Calculated properties

PET-OMat-S (machine-learned potential) run on V7Ir (space group I4/mmm) (remark: without LO-TO splitting) finished: top zone-centre optical mode = 303 1/cm
PET-MAD-S 1.6 (machine-learned potential) run on Ti3V2N4 (space group #12) (remark: without LO-TO splitting) finished: top zone-centre optical mode = 667 1/cm